* amorphous oxide with a metal composition of In:Ga:Zn = 2:2:1, O atom (bonded to 2 In and 1 Ga; 3.37 Å from the defect) at interstitial H (charge +1; as a hydroxyl; nearest metals In at 2.4 Å, In at 2.6 Å, Ga at 2.7 Å, In at 3.1 Å and In at 3.3 Å): DFT (r2SCAN) (remark: such values missed their lab check; a learned potential made the glass; includes a lasting rearrangement of the glass) ¹⁷O quadrupolar coupling constant C_Q 5.23 MHz, ηQ 0.31
* amorphous In-Ga-O with In:Ga = 1:2, O atom (bonded to 3 Ga; 3.30 Å from the defect) at interstitial H (charge +1; as a hydroxyl; nearest metals Ga at 2.5 Å, Ga at 2.5 Å, Ga at 2.7 Å, Ga at 3.3 Å and Ga at 3.5 Å): DFT (r2SCAN) (remark: such values missed their lab check; a learned potential made the glass) ¹⁷O quadrupolar coupling constant C_Q -6.10 MHz, ηQ 0.78